an O vacancy with added 2 H near the interface of orthorhombic Hf0.5Zr0.5O2(100) on amorphous SiO2, 5.7 Å into the amorphous SiO2 from interface 1; hybrid DFT (HSE06) (remark: one site in one model; includes a wider rearrangement of the stack; the passivant doesn't stay bonded at the defect; not checked against measurements); binding energy (positive if bound) relative to 2 separate atoms of interstitial H 2.8 Å into the amorphous SiO2 (Fermi level at the VBM of orthorhombic Hf0.5Zr0.5O2): -2.82 eV